Formula, Symmetry, Method, Spectral reflectance R(λ) at 450 nm [%], Spectral reflectance R(λ) at 550 nm [%], Spectral reflectance R(λ) at 633 nm [%], Spectral reflectance R(λ) at 650 nm [%]
half-Heusler MnPdSb, F-43m, r2SCAN meta-GGA, 39, 32, 27, 25
Al5 La1 Ni1, P4/mmm, r2SCAN meta-GGA, 60, 56, 51, 52
Ca1 La2 Mg1 Ru1, P4/mmm, r2SCAN meta-GGA, 48, 53, 62, 63
InRh4S8, F-43m, r2SCAN meta-GGA, 41, 41, 36, 36